Simulation summary

According to LDA, Cd4Se2STe (Pm) (remark: doubtful: it includes the strain energy of another functional's geometry) has an energy of mixing from Cd4Se3Te and Cd4S3Te in the Pmm2 structure of 3.174 meV/atom.